Computed values

Task: estimate the r²SCAN+rVV10 result for the etch step (*O)3Si(OCH3) + HF(g) + NH3(g) → (*O)2SiF(OCH3) + *OH + NH3(g) (HF breaking the Si-O back bond, with NH3 as the proton's relay) on α-cristobalite SiO2(101) with 4.9 OCH3 per nm² (1.63 nm² cell).
Answer: E$_{HOMO}$ − E$_{vac}$ of the slab before reaction -6.72 eV, slab conduction band minimum (CBM) including surface states, relative to vacuum, before reaction -0.48 eV, vacuum-referenced energy of the slab's highest occupied state after reaction and desorption of any volatile product -6.62 eV and E$_{LUMO}$ of the reacted slab (E$_{vac}$ = 0, any gas product removed) -0.46 eV